Calculated properties

BaZrNi2Sb2 (R3m, No. 160) by SevenNet-0 (machine-learned potential) → volume 24.8 Å³ per atom
C20H20S2 (P-1, No. 2) by HSE06+D3 → longest distance from C to its first shell of neighbours 1.500 Å
Pd20AgAu3 (I4/mmm, No. 139), under uniaxial strain of +2.4% in the [110] direction, other dimensions fixed by HSE06 (remark: doubtful: the differences between the cells may be largely numerical noise or rounding) → density of states within about 0.4 eV of the Fermi level 1.006 states/eV per atom
Sr3MnN3 (P63/m, No. 176) by HSE06 → largest spin moment on one atom 1.848 μB
FeTi2Ga2 (P4/mbm, No. 127) by SevenNet-0 (machine-learned potential) → elastic constant C11 8.14 GPa, elastic constant C12 207.9 GPa, elastic constant C13 95.00 GPa, elastic constant C33 160.4 GPa, elastic constant C44 70.29 GPa
Cd2Al3GaS8 (C2, No. 5) by HSE06 → mean electron mass 0.26 electron masses
1T-MnTe2 (P-3m1, No. 164) by r²SCAN+rVV10 → elastic constant C12 22.99 GPa, elastic constant C13 25.34 GPa, elastic constant C33 39.82 GPa, elastic constant C44 9.31 GPa, largest spin moment on one atom 3.677 μB, Poisson's ratio (Hill average) 0.330 [measured: MnTe2 (cubic, Pa-3): ordered moment = 5 μB (for Mn, 4.2 K)]
Ni5In (Cmmm), no spin by r2SCAN → calculated band gap 0.00 eV
Hf7SiC2N2 (Pmm2) by r2SCAN → energy of formation -0.82 eV per atom
Cr3GaHfSe8 (R3m, No. 160), moments aligned ↑↑↓ by r2SCAN → largest spin moment on one atom 2.837 μB, energy relative to the parallel start 35.77 meV per Cr atom
Ni8Zn (I4/mmm) by LDA → calculated band gap 0.00 eV
LaY2RhPd2Al3 (Amm2, No. 38), uniaxially strained by +3% along [001] by OFR2 → calculated band gap 0.00 eV